DFT results

[r2SCAN+rVV10] dried amorphous SiO2, with strained, exposed Si and 1.4 free OH per nm², reaction MoO2Cl2 → MoO2Cl2* (in which the surface's O-Si bond parts) at a full inhibitor layer of butanethiol (bound by BuSH → C4H9S* + H*; 0.7 per nm²), 1.45 nm² cell (remark: not checked against measurements; an unconfirmed saddle; one patch of a glass that a learned potential made; the slab has a lower form): transition-state energy relative to the separated reactants = -0.58 eV, energy barrier with respect to the adsorbed state = 0.16 eV